Computed values

DFT (PBEsol) gives LiNaBi2Te4 in Imma, no. 74 (Imma order with 62% unlike pairs) an energy relative to the P2/m order of 56.97 meV/atom.

DFT (PBEsol) predicts that Cr2TaNbC4 in Imma, no. 74 (Imma order with 62% unlike pairs) (remark: not the ground state) has an energy relative to the P2/m order of 42.44 meV/atom, a Poisson's ratio (Hill average) of 0.230, a longitudinal speed of sound in a polycrystal of 7.536 km/s, a transverse speed of sound in a polycrystal of 4.463 km/s and an elastic Debye temperature of 687.0 K.

hybrid DFT (HSE06) gives ScAgSn2Se4 in P-1 (P-1 order) (remark: doubtful: it includes the strain energy of another functional's geometry) an energy relative to the P2/m order of -40.08 meV/atom.

DFT-LDA gives Cd2HfZrN4 in Imma, no. 74 (Imma order with 62% unlike pairs) (remark: doubtful: it includes the strain energy of another functional's geometry) an energy relative to the P2/m order of 97.95 meV/atom.

r2SCAN+rVV10 gives MnFe2SiGe in Pm, no. 6 (remark: doubtful: it includes the strain energy of another functional's geometry) an energy relative to the P2/m order of -0.588 meV/atom.

optB88-vdW gives HfZrTiN3 in Cm, no. 8 (remark: doubtful: it includes the strain energy of another functional's geometry) an energy relative to the P2/m order of -7.836 meV/atom.

PET-OMat-S (machine-learned potential) gives HfTiTe4 in P2/c (remark: doubtful: it includes the strain energy of another functional's geometry) an energy relative to the P2/m order of -0.601 meV/atom.

DFT-LDA gives Nb2V2Pt in Cm (remark: doubtful: it includes the strain energy of another functional's geometry) an energy relative to the P2/m order of -15.65 meV/atom.

DFT (r2SCAN) gives TiPtO4 in Immm, no. 71 (remark: doubtful: it includes the strain energy of another functional's geometry) an energy relative to the P2/m order of 9.867 meV/atom.

BLYP predicts that SrCaSnGeSe4 in P1, no. 1 (remark: doubtful: it includes the strain energy of another functional's geometry) has an energy relative to the P2/m order of -25.16 meV/atom.

DFT (PBEsol) predicts that MgPbSn2Te4 in Imma, no. 74 (Imma order with 46% unlike pairs) has an energy relative to the P2/m order of 0.051 meV/atom.

DFT (r2SCAN) predicts that SrCaPb2Te4 in Cmmm has an energy relative to the P2/m order of -24.66 meV/atom.